Relaxed structures from a DFT study of Mg on Al's site next to interstitial H in Al2O3 (R-3c)

They can include metastable forms and reference structures, such as a clean host or a free molecule. Learned potentials proposed many of the starting structures, and made any amorphous part.

A periodic cell (Al75HMgO114, charge +1, net moment 1 μB), relaxed in HSE06:
191
Lattice="4.7596 10.9917 -4.3321 7.1393 -9.6178 -4.3321 -11.8989 -1.374 -4.3321" pbc="T T T"
Al -0.001 -0.01 -11.063
Al 0.001 -2.75 -10.587
Al -2.375 1.372 -10.588
Al 2.378 1.368 -10.577
O -0.921 -4.13 -9.753
O -3.106 -2.865 -9.75
O -3.293 -0.008 -9.755
O -3.101 2.865 -9.761
O -0.917 4.122 -9.752
O -3.096 5.392 -9.763
O -3.114 -5.379 -9.736
O 1.653 -2.862 -9.747
O -0.725 -1.266 -9.746
O 4.033 -1.261 -9.744
O 1.456 -0.003 -9.737
O 6.215 0.002 -9.742
O -0.73 1.261 -9.748
O 4.034 1.262 -9.746
O 1.652 2.86 -9.741
Al -4.759 -5.471 -8.886
Al 0.004 -5.505 -8.909
Al -2.371 -1.383 -8.906
Al 2.38 -1.376 -8.903
Al 7.144 -1.358 -8.903
Al 0.002 2.744 -8.91
Al -4.76 2.765 -8.938
Al 4.761 2.751 -8.913
Al -2.383 6.875 -8.912
Al -4.733 -0.011 -8.461
Al -4.735 -8.258 -8.384
Al -2.37 -4.121 -8.417
Al 2.38 -4.12 -8.428
Al 0.002 -0.003 -8.421
Al 4.756 -0.002 -8.423
Al 9.526 -0.004 -8.414
Al -2.364 4.13 -8.438
Al 2.381 4.121 -8.425
Al -4.761 8.241 -8.423
O -3.839 -9.633 -7.566
O -1.673 -8.365 -7.562
O -6.4 -8.346 -7.597
O -4.03 -6.754 -7.579
O 0.743 -6.798 -7.624
O -6.211 -5.498 -7.594
O -1.453 -5.495 -7.568
O 3.297 -5.503 -7.591
O -4.027 -4.232 -7.576
O 0.732 -4.247 -7.586
O 5.466 -4.225 -7.594
O -6.415 -2.644 -7.572
O -1.641 -2.641 -7.582
O 3.107 -2.632 -7.582
O 7.863 -2.641 -7.583
O -3.823 -1.381 -7.585
O 0.925 -1.374 -7.578
O 5.684 -1.374 -7.584
O 10.444 -1.379 -7.58
O -6.332 -0.151 -7.558
O -1.647 -0.116 -7.58
O 3.111 -0.105 -7.572
O 7.872 -0.116 -7.585
O -4.017 1.486 -7.597
O 0.726 1.487 -7.586
O 5.491 1.484 -7.585
O 10.249 1.485 -7.577
O -1.455 2.75 -7.584
O -6.143 2.832 -7.625
O 3.307 2.75 -7.578
O 8.069 2.751 -7.586
O -3.993 4.043 -7.594
O 0.727 4.013 -7.585
O 5.498 4.008 -7.594
O -6.402 5.625 -7.582
O -1.645 5.613 -7.586
O 3.113 5.598 -7.566
O -3.831 6.876 -7.585
O 0.932 6.856 -7.57
O -6.411 8.132 -7.581
O -1.649 8.132 -7.58
O -4.038 9.72 -7.566
Mg -7.298 1.439 -6.904
Al 2.375 1.381 -6.752
Al 7.147 1.371 -6.752
Al -0.005 5.489 -6.759
Al 4.787 5.502 -6.755
Al -7.138 -6.866 -6.749
Al -2.378 -6.868 -6.731
Al 2.374 -6.882 -6.749
Al 0.009 -2.754 -6.742
Al -4.76 -2.742 -6.739
Al 4.752 -2.735 -6.736
Al 9.521 -2.749 -6.742
Al -2.376 1.366 -6.745
Al -4.751 5.515 -6.744
Al -2.381 9.619 -6.741
Al -4.754 -5.493 -6.25
Al -0.001 -5.497 -6.263
Al 4.731 -5.486 -6.281
Al -2.374 -1.385 -6.261
Al 2.379 -1.368 -6.257
Al 7.14 -1.375 -6.256
Al -0.017 2.749 -6.273
Al 4.784 2.733 -6.28
Al -4.721 2.815 -6.333
Al -2.382 6.878 -6.264
Al 2.388 6.868 -6.255
Al 7.152 6.887 -6.272
Al 2.379 -9.618 -6.215
Al -7.141 -1.356 -6.239
H -5.585 0.665 -6.241
Al -9.528 2.752 -6.192
O -5.545 1.29 -5.473
O 4.033 -9.738 -5.405
O 6.403 -8.156 -5.402
O 1.656 -8.131 -5.414
O -0.917 -6.871 -5.419
O 3.843 -6.87 -5.421
O -3.104 -5.609 -5.409
O 1.653 -5.613 -5.432
O 6.418 -5.587 -5.447
O -5.485 -4.01 -5.411
O -0.722 -4.014 -5.414
O 4.03 -4.005 -5.424
O -3.299 -2.754 -5.408
O -8.062 -2.743 -5.417
O 1.46 -2.746 -5.422
O 6.215 -2.745 -5.417
O -10.256 -1.492 -5.416
O -5.473 -1.48 -5.396
O -0.727 -1.494 -5.416
O 4.03 -1.474 -5.411
O -7.88 0.091 -5.37
O -3.096 0.093 -5.4
O 1.641 0.125 -5.416
O 6.413 0.111 -5.427
O -10.464 1.356 -5.389
O -0.928 1.373 -5.417
O 3.835 1.405 -5.384
O -7.891 2.646 -5.371
O -3.109 2.636 -5.427
O 6.424 2.633 -5.429
O 1.622 2.665 -5.439
O -5.479 4.227 -5.424
O -0.729 4.239 -5.405
O 4.086 4.227 -5.428
O -3.3 5.501 -5.419
O 1.451 5.474 -5.384
O 6.234 5.519 -5.449
O -0.724 6.769 -5.425
O 4.036 6.751 -5.41
O 1.656 8.345 -5.408
O 6.414 8.36 -5.419
O 3.836 9.606 -5.412
Al 2.469 4.133 -4.685
Al 4.754 -8.248 -4.565
Al -2.369 -4.125 -4.572
Al 2.379 -4.121 -4.584
Al -9.525 -0.025 -4.56
Al -0.019 -0.013 -4.578
Al 4.771 0.006 -4.556
Al -2.391 4.117 -4.584
Al 4.768 8.246 -4.57
Al -4.687 -0.074 -4.462
Al 2.387 -6.864 -4.099
Al -4.758 -2.778 -4.089
Al 0.004 -2.75 -4.097
Al 4.757 -2.742 -4.091
Al -7.204 1.346 -4.106
Al -2.377 1.368 -4.099
Al 2.324 1.366 -4.113
Al 4.79 5.526 -4.092
Al -0.057 5.554 -4.132
O 3.116 -5.377 -3.266
O 0.929 -4.117 -3.265
O 3.109 -2.85 -3.255
O 0.732 -1.264 -3.252
O -6.206 0.004 -3.251
O 0.693 1.247 -3.252
O 2.822 2.938 -3.304
O 3.087 5.366 -3.262
O -1.645 -2.869 -3.244
O -4.026 -1.296 -3.218
O -1.465 -0.014 -3.245
O 3.302 0.037 -3.243
O -4.019 1.242 -3.239
O -1.668 2.847 -3.244
O 0.728 4.177 -3.049
Al -2.373 -1.389 -2.393
Al 2.389 -1.364 -2.408
Al -0.066 2.644 -2.352
Al -0.002 -0.037 -1.926

A periodic cell (Al75HMgO114, charge -1, net moment 1 μB), relaxed in HSE06:
191
Lattice="4.7596 10.9917 -4.3321 7.1393 -9.6178 -4.3321 -11.8989 -1.374 -4.3321" pbc="T T T"
Al -0.003 -0.001 -11.072
Al -0.002 -2.75 -10.591
Al -2.38 1.375 -10.592
Al 2.373 1.37 -10.584
O -3.296 -0.006 -9.754
O -3.108 2.866 -9.758
O -0.922 4.122 -9.751
O -3.103 5.391 -9.759
O -3.113 -5.382 -9.742
O -0.921 -4.123 -9.746
O -3.106 -2.863 -9.748
O 1.651 -2.86 -9.748
O -0.727 -1.264 -9.748
O 4.031 -1.261 -9.743
O 1.453 -0.002 -9.744
O 6.214 -0.002 -9.738
O -0.732 1.259 -9.75
O 4.03 1.261 -9.746
O 1.648 2.859 -9.743
Al -4.764 -5.497 -8.906
Al -0.003 -5.508 -8.912
Al -2.372 -1.384 -8.906
Al 2.378 -1.375 -8.904
Al 7.142 -1.375 -8.901
Al 0 2.743 -8.91
Al 4.753 2.748 -8.901
Al -4.765 2.767 -8.936
Al -2.383 6.873 -8.909
Al -4.733 -0.012 -8.46
Al -4.763 -8.244 -8.425
Al -2.378 -4.129 -8.421
Al 2.381 -4.124 -8.425
Al 0.001 -0.004 -8.425
Al 4.755 -0.003 -8.419
Al 9.522 -0.002 -8.415
Al -2.361 4.132 -8.434
Al 2.376 4.121 -8.42
Al -4.761 8.247 -8.424
O -3.847 -9.622 -7.58
O -6.413 -8.357 -7.583
O -1.677 -8.363 -7.561
O -4.035 -6.757 -7.579
O 0.743 -6.796 -7.618
O -6.217 -5.496 -7.583
O -1.456 -5.495 -7.565
O 3.299 -5.501 -7.585
O -4.031 -4.235 -7.578
O 0.731 -4.248 -7.584
O 5.473 -4.229 -7.584
O -6.412 -2.651 -7.572
O -1.644 -2.643 -7.582
O 3.106 -2.635 -7.581
O 7.866 -2.631 -7.58
O -3.821 -1.382 -7.584
O 0.923 -1.377 -7.582
O 5.681 -1.375 -7.58
O 10.443 -1.374 -7.579
O -6.326 -0.165 -7.559
O -1.647 -0.118 -7.581
O 3.105 -0.11 -7.577
O 7.868 -0.112 -7.584
O -4.012 1.487 -7.596
O 0.723 1.481 -7.591
O 5.484 1.485 -7.583
O 10.246 1.486 -7.58
O -1.455 2.746 -7.588
O 3.302 2.748 -7.581
O 8.061 2.748 -7.584
O -6.13 2.839 -7.621
O -3.988 4.049 -7.591
O 0.723 4.011 -7.588
O 5.487 4.009 -7.583
O -6.406 5.625 -7.587
O -1.644 5.618 -7.586
O 3.111 5.605 -7.58
O -3.833 6.88 -7.583
O 0.928 6.862 -7.578
O -6.412 8.136 -7.583
O -1.65 8.134 -7.578
O -4.042 9.722 -7.564
Mg -7.255 1.436 -6.879
Al 7.135 1.372 -6.752
Al -7.141 -6.868 -6.747
Al -2.387 -6.868 -6.733
Al 2.377 -6.877 -6.745
Al 0.006 -2.755 -6.742
Al 9.521 -2.753 -6.738
Al -4.759 -2.746 -6.741
Al 4.756 -2.745 -6.737
Al -2.373 1.367 -6.742
Al 2.371 1.379 -6.742
Al -4.756 5.519 -6.746
Al 0 5.493 -6.737
Al 4.765 5.498 -6.742
Al -2.384 9.62 -6.739
Al -4.76 -5.495 -6.259
Al -0.005 -5.5 -6.262
Al 4.754 -5.494 -6.258
Al -2.373 -1.385 -6.259
Al 2.381 -1.372 -6.256
Al 7.141 -1.379 -6.258
Al -9.533 2.746 -6.254
Al -0.011 2.75 -6.269
Al 4.755 2.749 -6.253
Al -4.713 2.823 -6.33
Al -2.377 6.874 -6.257
Al 2.382 6.864 -6.253
Al 7.144 6.883 -6.27
Al 2.377 -9.618 -6.207
Al -7.141 -1.358 -6.238
H -5.54 0.659 -6.24
O -5.534 1.291 -5.475
O 1.628 2.633 -5.451
O 4.032 -9.734 -5.404
O 1.648 -8.131 -5.408
O 6.403 -8.132 -5.417
O -0.922 -6.873 -5.417
O 3.832 -6.872 -5.419
O -3.109 -5.609 -5.412
O 1.647 -5.614 -5.426
O 6.399 -5.608 -5.41
O -5.487 -4.01 -5.412
O -0.725 -4.012 -5.415
O 4.027 -4.008 -5.418
O -3.299 -2.754 -5.411
O -8.063 -2.745 -5.414
O 1.458 -2.749 -5.422
O 6.214 -2.749 -5.416
O -10.254 -1.487 -5.418
O -5.471 -1.482 -5.392
O -0.725 -1.492 -5.416
O 4.032 -1.482 -5.411
O -7.871 0.083 -5.354
O -3.094 0.094 -5.399
O 1.647 0.111 -5.415
O 6.416 0.107 -5.427
O -10.458 1.372 -5.408
O -0.927 1.371 -5.42
O 3.84 1.38 -5.399
O -7.892 2.646 -5.368
O -3.105 2.639 -5.424
O 6.415 2.634 -5.424
O -5.48 4.232 -5.421
O -0.738 4.238 -5.424
O 4.031 4.234 -5.408
O -3.303 5.503 -5.415
O 1.451 5.497 -5.417
O 6.223 5.514 -5.449
O -0.729 6.762 -5.414
O 4.034 6.761 -5.416
O 1.657 8.351 -5.409
O 6.413 8.362 -5.419
O 3.838 9.619 -5.414
Al 4.76 -8.242 -4.573
Al -2.373 -4.126 -4.572
Al 2.376 -4.123 -4.582
Al -9.533 -0.01 -4.571
Al -0.007 -0.006 -4.574
Al 4.773 -0.001 -4.558
Al -2.381 4.125 -4.576
Al 2.35 4.115 -4.576
Al 4.764 8.248 -4.574
Al -4.683 -0.073 -4.456
Al 2.378 -6.868 -4.093
Al -4.76 -2.777 -4.088
Al 0.002 -2.748 -4.094
Al 4.758 -2.748 -4.089
Al -7.21 1.35 -4.101
Al -2.367 1.378 -4.093
Al 2.349 1.372 -4.101
Al -0.017 5.507 -4.089
Al 4.766 5.509 -4.095
O 3.11 -5.379 -3.262
O 0.924 -4.119 -3.261
O 3.106 -2.854 -3.253
O 0.73 -1.262 -3.252
O 0.702 1.255 -3.255
O -1.657 2.863 -3.252
O 2.929 2.882 -3.296
O -1.647 -2.865 -3.247
O -4.024 -1.294 -3.215
O -6.203 0.007 -3.245
O -1.463 -0.008 -3.247
O 3.31 0.02 -3.242
O -4.015 1.245 -3.235
O 0.87 4.156 -3.241
O 3.111 5.383 -3.245
Al -2.366 -1.385 -2.392
Al 2.384 -1.364 -2.409
Al -0.005 2.756 -2.411
Al -0.004 0.004 -1.929

A periodic cell (Al75HMgO114), relaxed in HSE06:
191
Lattice="4.7596 10.9917 -4.3321 7.1393 -9.6178 -4.3321 -11.8989 -1.374 -4.3321" pbc="T T T"
Al 0 0.005 -11.071
Al -0.007 -2.742 -10.589
Al -2.384 1.373 -10.579
Al 2.38 1.366 -10.593
O -3.11 -5.385 -9.753
O -0.919 -4.138 -9.775
O -3.106 -2.862 -9.765
O 1.647 -2.857 -9.755
O -0.729 -1.254 -9.766
O 4.031 -1.256 -9.751
O -3.314 0.002 -9.76
O 1.46 0.001 -9.754
O -0.719 1.278 -9.773
O -3.116 2.865 -9.75
O -0.932 4.121 -9.753
O -3.113 5.386 -9.75
O 6.216 0.007 -9.748
O 4.031 1.267 -9.75
O 1.651 2.843 -9.749
Al -4.758 -5.496 -8.913
Al -0.001 -5.493 -8.913
Al -2.381 -1.371 -8.873
Al 2.378 -1.37 -8.91
Al 7.131 -1.369 -8.901
Al -0.01 2.746 -8.91
Al -4.768 2.752 -8.905
Al 4.756 2.751 -8.904
Al -2.381 6.87 -8.908
Al -4.76 -8.246 -8.429
Al -2.374 -4.118 -8.436
Al 2.377 -4.115 -8.427
Al -4.76 -0.003 -8.427
Al -0.006 0.009 -8.434
Al 4.758 0.006 -8.424
Al 9.517 0.007 -8.372
Al -2.387 4.121 -8.424
Al 2.371 4.079 -8.426
Al -4.76 8.249 -8.422
O -1.617 -2.667 -7.65
O -1.643 -0.054 -7.652
O -3.833 -9.618 -7.589
O -1.647 -8.359 -7.586
O -6.415 -8.349 -7.586
O -4.037 -6.764 -7.594
O 0.726 -6.753 -7.581
O -6.221 -5.497 -7.587
O -1.463 -5.502 -7.583
O 3.3 -5.483 -7.578
O -4.026 -4.238 -7.574
O 0.727 -4.233 -7.585
O 5.489 -4.227 -7.585
O -6.411 -2.635 -7.578
O 3.115 -2.63 -7.59
O 7.868 -2.633 -7.592
O -3.884 -1.393 -7.64
O 0.932 -1.368 -7.592
O 5.682 -1.371 -7.587
O 10.44 -1.373 -7.588
O -6.412 -0.106 -7.581
O 3.112 -0.107 -7.583
O 7.861 -0.108 -7.582
O -4.042 1.498 -7.587
O 0.734 1.492 -7.586
O 5.485 1.497 -7.587
O 10.245 1.497 -7.579
O 3.301 2.748 -7.577
O -6.225 2.756 -7.587
O -1.459 2.756 -7.584
O 8.055 2.759 -7.578
O -4.041 4.021 -7.592
O 0.728 4.01 -7.583
O 5.476 4.024 -7.583
O -6.419 5.614 -7.6
O -1.656 5.609 -7.583
O 3.092 5.633 -7.599
O -3.837 6.875 -7.585
O 0.94 6.854 -7.554
O -6.413 8.136 -7.59
O -1.645 8.132 -7.58
O -4.027 9.73 -7.582
Al -2.386 -6.885 -6.756
Al -0.022 -2.731 -6.773
Al -7.147 -6.871 -6.739
Al 2.378 -6.854 -6.735
Al -4.745 -2.736 -6.748
Al 4.762 -2.742 -6.742
Al 9.516 -2.746 -6.739
Al -7.137 1.379 -6.74
Al -2.386 1.361 -6.745
Al 2.377 1.371 -6.735
Al 7.133 1.382 -6.735
Al -4.766 5.502 -6.744
Al -0.021 5.48 -6.734
Al 4.753 5.512 -6.748
Al -2.379 9.618 -6.74
Al 2.354 -9.594 -6.258
Al -4.787 -5.501 -6.278
Al 0.001 -5.494 -6.268
Al 4.763 -5.494 -6.264
Al -7.123 -1.37 -6.258
Al 2.385 -1.373 -6.267
Al 7.141 -1.365 -6.252
Al -9.521 2.748 -6.257
Al -0.006 2.742 -6.261
Al -4.753 2.754 -6.258
Al 4.757 2.757 -6.257
Al -2.384 6.876 -6.259
Al 7.137 6.88 -6.258
Mg -2.374 -1.347 -6.247
Al 2.317 6.838 -6.221
O 4 6.799 -5.467
O 4.006 -9.703 -5.382
O 1.639 -8.12 -5.408
O 6.409 -8.127 -5.414
O -0.932 -6.866 -5.412
O 3.834 -6.857 -5.41
O -3.14 -5.673 -5.438
O 1.649 -5.606 -5.415
O 6.412 -5.606 -5.422
O -5.494 -4.019 -5.415
O -0.737 -4.017 -5.408
O 4.047 -4.01 -5.416
O 1.506 -2.775 -5.432
O -8.056 -2.742 -5.414
O 6.222 -2.743 -5.416
O -10.239 -1.48 -5.412
O -5.464 -1.488 -5.412
O -0.612 -1.501 -5.388
O 4.035 -1.484 -5.418
O -7.862 0.112 -5.415
O 1.667 0.116 -5.414
O 6.391 0.121 -5.437
O -3.143 0.222 -5.379
O -10.44 1.373 -5.419
O -5.692 1.388 -5.413
O -0.917 1.378 -5.416
O 3.839 1.384 -5.414
O -7.873 2.639 -5.418
O 1.649 2.637 -5.416
O 6.401 2.647 -5.418
O -3.108 2.682 -5.422
O -5.49 4.241 -5.422
O -0.73 4.237 -5.417
O 4.018 4.254 -5.426
O -3.306 5.509 -5.418
O 1.444 5.478 -5.403
O 6.2 5.51 -5.422
O -0.728 6.761 -5.419
O 1.656 8.369 -5.419
O 6.41 8.362 -5.415
O 3.829 9.641 -5.407
O -3.296 -2.829 -5.315
Al 4.758 -8.22 -4.558
Al -2.402 -4.27 -4.646
Al 2.409 -4.136 -4.579
Al -9.514 0.003 -4.575
Al -4.752 0.02 -4.576
Al 0.009 0.011 -4.578
Al 4.76 0.005 -4.575
Al -2.384 4.137 -4.578
Al 2.377 4.112 -4.565
Al 4.757 8.256 -4.575
Al 0.113 -2.715 -4.156
Al 2.371 -6.869 -4.09
Al -4.754 -2.76 -4.085
Al 4.765 -2.74 -4.093
H -2.178 -2.348 -4.084
Al -7.136 1.379 -4.097
Al -2.398 1.392 -4.103
Al 2.386 1.374 -4.092
Al -0.004 5.495 -4.086
Al 4.755 5.497 -4.095
O 0.916 -4.105 -3.256
O -1.652 -2.702 -3.32
O -6.215 0.001 -3.251
O -1.654 2.869 -3.25
O 3.11 2.864 -3.252
O 3.104 5.39 -3.264
O 3.1 -5.38 -3.25
O 3.114 -2.859 -3.247
O -4.011 -1.255 -3.232
O 0.755 -1.252 -3.23
O -1.459 0.02 -3.234
O 3.31 0.005 -3.249
O -4.041 1.28 -3.22
O 0.734 1.268 -3.249
O 0.921 4.122 -3.247
Al 2.399 -1.366 -2.4
Al -0.004 2.751 -2.41
Al -2.405 -1.256 -2.291
Al 0.018 0.013 -1.929

A periodic cell (Al75HMgO114, charge -1, net moment 1 μB), relaxed in HSE06:
191
Lattice="4.7596 10.9917 -4.3321 7.1393 -9.6178 -4.3321 -11.8989 -1.374 -4.3321" pbc="T T T"
Al -0.002 0 -11.074
Al -0.006 -2.744 -10.587
Al -2.38 1.367 -10.588
Al 2.38 1.373 -10.592
O -3.108 -5.389 -9.752
O -0.917 -4.138 -9.771
O -3.105 -2.866 -9.763
O 1.653 -2.862 -9.756
O -0.729 -1.255 -9.762
O 4.032 -1.259 -9.751
O -3.316 -0.003 -9.771
O 1.462 0 -9.752
O 6.218 0.002 -9.751
O -0.715 1.278 -9.776
O 1.655 2.861 -9.755
O 4.031 1.263 -9.749
O -3.108 2.857 -9.749
O -0.925 4.123 -9.75
O -3.115 5.377 -9.745
Al -4.754 -5.496 -8.903
Al -0.001 -5.494 -8.906
Al -2.389 -1.376 -8.863
Al 2.381 -1.376 -8.909
Al 7.14 -1.373 -8.906
Al -4.762 2.746 -8.903
Al 4.76 2.748 -8.906
Al 0.001 2.753 -8.913
Al -2.389 6.865 -8.906
Al -4.759 -8.245 -8.426
Al -2.372 -4.117 -8.429
Al 2.377 -4.119 -8.421
Al -4.761 -0.007 -8.431
Al -0.01 0.004 -8.434
Al 4.762 0 -8.426
Al 9.519 0 -8.429
Al -2.382 4.119 -8.421
Al 2.378 4.121 -8.426
Al -4.76 8.247 -8.423
O -1.688 -0.046 -7.678
O -3.833 -9.62 -7.588
O -6.412 -8.356 -7.587
O -1.65 -8.357 -7.584
O -4.032 -6.764 -7.584
O 0.727 -6.759 -7.58
O -6.218 -5.503 -7.586
O -1.459 -5.504 -7.588
O 3.301 -5.487 -7.574
O -4.032 -4.246 -7.588
O 0.731 -4.242 -7.581
O 5.494 -4.233 -7.581
O -1.614 -2.666 -7.641
O -6.412 -2.638 -7.581
O 3.126 -2.64 -7.587
O 7.869 -2.637 -7.585
O -3.892 -1.393 -7.646
O 0.949 -1.411 -7.611
O 5.684 -1.375 -7.587
O 10.443 -1.375 -7.589
O -6.416 -0.107 -7.586
O 3.114 -0.112 -7.582
O 7.867 -0.113 -7.591
O -4.048 1.498 -7.588
O 0.759 1.521 -7.613
O 5.489 1.489 -7.588
O 10.248 1.487 -7.591
O 8.061 2.749 -7.587
O -6.225 2.754 -7.581
O -1.456 2.753 -7.581
O 3.307 2.751 -7.583
O -4.037 4.018 -7.588
O 0.727 4.019 -7.582
O 5.489 4.013 -7.581
O -6.41 5.61 -7.587
O -1.658 5.605 -7.575
O 3.107 5.601 -7.58
O -3.839 6.873 -7.582
O 0.915 6.856 -7.556
O -6.41 8.133 -7.585
O -1.651 8.13 -7.581
O -4.027 9.73 -7.581
Al -7.138 -6.873 -6.738
Al -2.382 -6.87 -6.74
Al 2.377 -6.862 -6.733
Al -4.739 -2.741 -6.742
Al -0.02 -2.75 -6.735
Al 4.769 -2.749 -6.738
Al 9.52 -2.746 -6.739
Al -7.138 1.376 -6.739
Al -2.398 1.365 -6.739
Al 2.391 1.376 -6.737
Al 7.141 1.372 -6.741
Al -4.762 5.499 -6.738
Al -0.005 5.496 -6.734
Al 4.757 5.496 -6.739
Al -2.375 9.619 -6.742
H -0.065 -0.023 -6.511
Al 2.383 -9.612 -6.263
Al -4.764 -5.488 -6.257
Al -0.001 -5.497 -6.26
Al 4.763 -5.498 -6.258
Al -7.13 -1.375 -6.26
Al 2.387 -1.391 -6.259
Al 7.145 -1.37 -6.257
Al -9.52 2.748 -6.259
Al -4.759 2.754 -6.256
Al -0.003 2.757 -6.263
Al 4.764 2.751 -6.26
Al -2.379 6.873 -6.259
Al 2.375 6.869 -6.261
Al 7.138 6.867 -6.257
Mg -2.389 -1.374 -6.196
O 4.033 -9.729 -5.417
O 1.649 -8.132 -5.409
O 6.413 -8.133 -5.418
O -0.92 -6.874 -5.417
O 3.839 -6.867 -5.41
O -3.111 -5.624 -5.414
O 1.653 -5.614 -5.412
O 6.415 -5.609 -5.416
O -5.529 -4.03 -5.421
O -0.73 -4.03 -5.413
O 4.043 -4.015 -5.412
O -3.379 -2.842 -5.381
O 1.494 -2.775 -5.419
O -8.064 -2.746 -5.412
O 6.222 -2.749 -5.418
O -10.245 -1.484 -5.408
O -5.491 -1.479 -5.416
O 4.039 -1.491 -5.416
O -7.868 0.112 -5.416
O 1.701 0.109 -5.391
O 6.392 0.115 -5.443
O -3.148 0.228 -5.382
O -10.44 1.373 -5.418
O -5.695 1.386 -5.413
O -0.931 1.419 -5.386
O 3.847 1.382 -5.416
O -7.873 2.636 -5.416
O 1.653 2.635 -5.418
O 6.407 2.641 -5.42
O -3.116 2.687 -5.42
O -5.49 4.238 -5.416
O -0.725 4.243 -5.413
O 4.03 4.234 -5.417
O -3.304 5.506 -5.414
O 1.459 5.494 -5.408
O 6.215 5.494 -5.417
O -0.732 6.76 -5.411
O 4.03 6.756 -5.416
O 1.651 8.357 -5.416
O 6.414 8.352 -5.41
O 3.838 9.616 -5.416
O -0.635 -1.542 -5.349
Al 4.76 -8.244 -4.574
Al -2.388 -4.128 -4.577
Al 2.392 -4.129 -4.573
Al -9.517 0.001 -4.573
Al -4.759 0.011 -4.578
Al 0.009 -0.008 -4.572
Al 4.763 -0.002 -4.575
Al -2.38 4.135 -4.573
Al 2.38 4.12 -4.574
Al 4.76 8.243 -4.573
Al 2.38 -6.873 -4.091
Al -4.756 -2.765 -4.102
Al 0.015 -2.748 -4.087
Al 4.766 -2.748 -4.088
Al -7.14 1.376 -4.094
Al -2.399 1.386 -4.095
Al 2.389 1.372 -4.089
Al 0.004 5.497 -4.092
Al 4.757 5.498 -4.093
O -4.031 -1.259 -3.252
O -1.454 0.001 -3.25
O 0.922 4.118 -3.25
O 3.105 5.382 -3.254
O 3.11 -5.388 -3.249
O 0.927 -4.126 -3.245
O -1.652 -2.87 -3.242
O 3.117 -2.864 -3.242
O 0.748 -1.264 -3.22
O -6.219 0.004 -3.249
O 3.311 0.001 -3.243
O -4.041 1.278 -3.223
O 0.736 1.261 -3.248
O -1.656 2.866 -3.241
O 3.109 2.86 -3.25
Al -2.379 -1.375 -2.417
Al 2.39 -1.375 -2.4
Al -0.001 2.744 -2.41
Al 0.005 -0.006 -1.928
